DFT results

Mg4Ca5SrBa6 [C2/m] | vdW-DF-cx (remark: doubtful: it includes the strain energy of another functional's geometry) | mixing energy relative to Ba3Sr3Mg2 and Ba3Ca3Mg2 in the Immm structure: -0.642 meV atom⁻¹